Simulation summary

When Au1 Cu5 Sn6 in P$\bar{3}$m1 (uniaxially strained by +0.75% along [0001]) is calculated with r²SCAN, the density of states within about 0.4 eV of the Fermi level is 0.308 states/eV per atom, the energy relative to the unstrained cell is 0.373 meV/atom and the uniaxial stress, positive in tension is 0.977 GPa.